Compound  Symmetry  System  Functional  Remark  Result
Ge3Si  Pmc21  Al substituting for Ge (site 3 of 3), 1 in 24  vdW-DF-cx  -  calculated gap between filled and empty levels 0.000 eV
In5AlAs6 (indium aluminum arsenide)  Pm  neutral Al_In center (site 4 of 5), 24-atom cell  PBEsol  -  calculated gap between filled and empty levels 0.000 eV
yttrium indate (YInO3)  P63cm  Te_In center, 1 in 6  r2SCAN  -  calculated gap between filled and empty levels 0.000 eV
ilmenite-type zinc tin trioxide  R-3  Cu_Sn center, 1 in 8  HSE06  -  calculated gap between filled and empty levels 0.000 eV; net spin moment of the cell 1 μB; largest spin moment on one atom 0.830 μB
scandium orthoaluminate perovskite  Pnma  Co_Sc center, 1 in 8  HISS  -  calculated gap between filled and empty levels 3.685 eV; net spin moment of the cell 4 μB; largest spin moment on one atom 3.152 μB
Cd2Hg2SeTe3  P-4m2  Ag substituting for Hg, 1 in 8  PBEsol  -  calculated gap between filled and empty levels 0.000 eV
Rb2LiLuCl6 (rubidium lithium lutetium chloride)  Fm-3m  O_Cl center, 1 in 24  DD-r²SCANH  -  calculated gap between filled and empty levels 5.662 eV; net spin moment of the cell 1 μB; largest spin moment on one atom 0.754 μB
copper(II) selenate (CuSeO4)  C2/c  Te_Se center, 1 in 6  N12  -  calculated gap between filled and empty levels 0.629 eV
ZnK2Si2O6  C2221  N_O center (site 1 of 4), 1 in 24  DD-r²SCANH  -  calculated gap between filled and empty levels 5.711 eV; net spin moment of the cell 1 μB; largest spin moment on one atom 0.633 μB
perovskite YTiO3  Pnma  W substituting for Ti, 1 in 8  optPBE-vdW  doubtful: the moment doesn't fit the electron count, so bands are partly filled on this k-mesh  calculated gap between filled and empty levels 0.000 eV
ordered W0.25Mo0.75S1.5Te0.5  Pm  neutral v_Te center (next to 3 Mo), 24-atom cell  LDA  -  calculated gap between filled and empty levels 0.067 eV
ordered In0.5Al1.5BAs3  P1  Ge_B center (site 1 of 2), 1 in 4  HSE06  -  calculated gap between filled and empty levels 0.000 eV
rhombohedral BFO  -  Mn_Fe center, 1 in 6  LDA  -  calculated gap between filled and empty levels 0.238 eV
Cu2GeSeTe2  Cm  Pb_Cu center, 1 in 12  EV93  -  calculated gap between filled and empty levels 0.000 eV
In2Ga2SSe3  P3m1  neutral In vacancy (next to 1 In and 3 Se), 32-atom cell  LDA  doubtful: the moment doesn't fit the electron count, so bands are partly filled on this k-mesh  calculated gap between filled and empty levels 0.000 eV
trirutile-type Bi2MgO6  -  As_Bi center, 1 in 8  r2SCAN  -  calculated gap between filled and empty levels 0.053 eV